| Formula | Symmetry | Method | Heat of formation [eV per atom] |
|---|---|---|---|
| SrPdGaGe2 | I-4m2 | r2SCAN meta-GGA | -0.57 |